First-principles data

We ran HSE06 on a silicon atom occupying an arsenic lattice site in ZnCuAs (Cmc2₁) (1 in 8) and found that its DOS near E_F (about ±0.4 eV) is 0.094 states/eV per atom.
When an oxygen atom occupying a nitrogen lattice site (site 1 of 3) in MoSr₂BaN₄ (Pmn2₁) (1 in 16) is calculated with HISS, the calculated widest gap in the density of states around E_F is 2.071 eV, the calculated HOMO-LUMO gap is 1.374 eV, the total magnetic moment per cell is 1 Bohr magnetons and the largest local spin magnetic moment μ_spin is 0.402 Bohr magnetons.
We ran PBEsol on B₄PAs₂Sb (Cm) (remark: doubtful) and found that its m_e* is 0.30 mₑ.
We ran HSE06 on a neutral copper vacancy (8-fold site) in Cu₅Mg (P6/mmm) (36-atom cell, Cu-rich) (remark: doubtful: it includes the strain energy of another functional's geometry) and found that its formation enthalpy is 0.6 eV.
When the (110) surface of RhNi3Al4 (P4/mmm) (10.2 Å film) is calculated with HSEsol, the E_vac − E_F is 4.9 eV.
We ran HSE06 on a zinc atom occupying a bismuth lattice site in tetragonal scheelite bismuth orthovanadate (I4₁/a) (25% Zn) and found that its calculated widest gap in the density of states around E_F is 2.932 eV and its calculated HOMO-LUMO gap is 0.000 eV.
When a tungsten atom occupying a copper lattice site in cubic cuprous nitride (1 in 24) is calculated with r2SCAN+rVV10 (remark: doubtful: the moment doesn't fit the electron count, so bands are partly filled on this k-mesh), the total magnetic moment per cell is 1.444 Bohr magnetons and the largest local spin magnetic moment μ_spin is 0.542 Bohr magnetons.
We ran optB88-vdW on Rh5Co7 (P3m1) (remark: doubtful: it includes the strain energy of another functional's geometry) and found that its ΔH_f is 0.1 eV atom⁻¹.